DFT results

According to RPBE//rev-vdW-DF2, the reaction cyclo[C(C(CH)(CH2))CCHC(CH2)CHCH]* → cyclo[C(C(C)(CH2))CCHC(CH2)CHCH]* + H* on Ru(10-15) (remark: not checked against measurements) has a reaction energy E_rxn, non-interacting separate adsorbates of -0.23 eV.

At the optB88-vdW//rev-vdW-DF2 level, the surface step MoF₅* + Si* → MoF₄* + SiF* on the (110) face of molybdenum (remark: this method puts whole depositions too far uphill) shows a reaction energy E_rxn, non-interacting separate adsorbates of -0.82 eV.